Computed values

Crystal	Symmetry	System	Method	Remark	Result
GaSbSe₂Te	P3m1	-	r²SCAN+rVV10	-	electronic density of states near the Fermi level (within about 0.4 eV) 0.143 states/eV per atom
C15 UIr₂	-	yttrium dopant on a uranium site (Y_U), substitution level 1/8	HISS	-	electronic density of states near the Fermi level (within about 0.4 eV) 0.621 states/eV per atom; spin polarization near the Fermi level 16.92 %; largest atomic spin magnetic moment 2.429 μB
Cu3AsS4	P-43m	P substituting for As, 1 in 4	HSE06	-	electronic density of states near the Fermi level (within about 0.4 eV) 0.137 states/eV per atom
VPd₄Cu₃	Pmma	niobium dopant on a vanadium site (Nb_V), substitution level 1/4	PBEsol	doubtful	electronic density of states near the Fermi level (within about 0.4 eV) 0.710 states/eV per atom; spin polarization near the Fermi level 4.63 %; net μ_spin per cell 0.628 μB; largest atomic spin magnetic moment 0.670 μB
RhCr₃S₆	R-3	-	HSE06	-	electronic density of states near the Fermi level (within about 0.4 eV) 0.002 states/eV per atom; largest atomic spin magnetic moment 2.901 μB
HfTaAg	P4/nmm	Zr substituting for Ta, 1 in 8	optB88-vdW	-	electronic density of states near the Fermi level (within about 0.4 eV) 0.832 states/eV per atom
Co₇NiCu₄	P3m1	-	PBEsol	-	electronic density of states near the Fermi level (within about 0.4 eV) 0.852 states/eV per atom; spin polarization near the Fermi level -40.24 %; largest atomic spin magnetic moment 1.668 μB
Hf2TaSnS8	P3m1	Ti substituting for Hf (site 2 of 2), 1 in 8	optB88-vdW	-	electronic density of states near the Fermi level (within about 0.4 eV) 0.219 states/eV per atom
La₂BiS	R-3m	barium dopant on a lanthanum site (Ba_La), substitution level 1/14	HSE06	-	electronic density of states near the Fermi level (within about 0.4 eV) 0.359 states/eV per atom
D019 WIr₃	-	-	LDA	-	electronic density of states near the Fermi level (within about 0.4 eV) 0.572 states/eV per atom
Hf₄Ti₃CN₆	R3m	sulfur dopant on a nitrogen site (S_N) (site 2 of 6), 5.56% S substitution	r²SCAN	-	electronic density of states near the Fermi level (within about 0.4 eV) 0.345 states/eV per atom
L12 FePt3	Pm-3m	As substituting for Pt, 1 in 24	r²SCAN+rVV10	not the ground state	electronic density of states near the Fermi level (within about 0.4 eV) 0.783 states/eV per atom; spin polarization near the Fermi level -45.33 %; net μ_spin per cell 37.6 μB; largest atomic spin magnetic moment 3.608 μB
Hf3Ti2Sb3	P63/mcm	Nb substituting for Ti, 12.5% Nb	r²SCAN	-	electronic density of states near the Fermi level (within about 0.4 eV) 0.758 states/eV per atom
Zr₃Ti₃Ge₂P	P-62m	tungsten dopant on a titanium site (W_Ti), substitution level 1/9	r²SCAN+SOC	-	electronic density of states near the Fermi level (within about 0.4 eV) 0.519 states/eV per atom
TaFe₄Zn	F-43m	neutral zinc vacancy (V_Zn), 24 atoms per supercell	HSE12	-	electronic density of states near the Fermi level (within about 0.4 eV) 0.428 states/eV per atom; spin polarization near the Fermi level -38.30 %; net μ_spin per cell 36.39 μB; largest atomic spin magnetic moment 2.929 μB
Sc₃RhNi₂Si₃	Amm2	-	PBEsol	-	electronic density of states near the Fermi level (within about 0.4 eV) 0.517 states/eV per atom
HfTaN	P4/nmm	niobium dopant on a tantalum site (Nb_Ta), substitution level 1/8	PBEsol	-	electronic density of states near the Fermi level (within about 0.4 eV) 0.442 states/eV per atom
Ge₃Te₄	R-3m	lead dopant on a germanium site (Pb_Ge) (site 1 of 2), substitution level 1/12	r²SCAN+rVV10	-	electronic density of states near the Fermi level (within about 0.4 eV) 0.502 states/eV per atom
B2 cobalt aluminide	-	tantalum dopant on a cobalt site (Ta_Co), substitution level 1/16	r²SCAN	doubtful	electronic density of states near the Fermi level (within about 0.4 eV) 0.397 states/eV per atom; spin polarization near the Fermi level 42.49 %; net μ_spin per cell 5.938 μB; largest atomic spin magnetic moment 0.870 μB
Ta2Mo2S3Se5	P3m1	-	LDA	-	electronic density of states near the Fermi level (within about 0.4 eV) 0.380 states/eV per atom
Fe₆PtNi₂	C2/m	aluminum dopant on a platinum site (Al_Pt), substitution level 1/4	PBEsol	doubtful: the cells may differ in a second way, such as a distortion that only some of them made, so their differences needn't come from the stated change	electronic density of states near the Fermi level (within about 0.4 eV) 0.947 states/eV per atom; spin polarization near the Fermi level -29.58 %; net μ_spin per cell 66.27 μB; largest atomic spin magnetic moment 2.614 μB
Sb₂Ga₂STe₃Se₂	Cm	-	optB88-vdW	-	electronic density of states near the Fermi level (within about 0.4 eV) 0.189 states/eV per atom
Y₂Pt₃PdGa₄	C222	-	HSE06	-	electronic density of states near the Fermi level (within about 0.4 eV) 0.415 states/eV per atom
Y6RuSb2	P-62m	neutral Ru interstitial, 27-atom cell	r²SCAN	-	electronic density of states near the Fermi level (within about 0.4 eV) 0.790 states/eV per atom